Simulation summary

Ga diffusion along the Cu(111)/N-terminated TiN(111) coincidence interface (commensurate 4:3 interface supercell, rotated 30°, TiN strained -2.4%/-2.4%) was studied in RPBE (remark: the same calculation in r2SCAN missed its lab check; an idealized interface), where its vacancy-mediated migration barrier of substitutional Ga on Cu sites along [-101], as an Ga–vacancy pair equals 0.50 eV and its vacancy-mediated migration barrier of substitutional Ga on Cu sites along [1-21], as an Ga–vacancy pair equals 0.50 eV.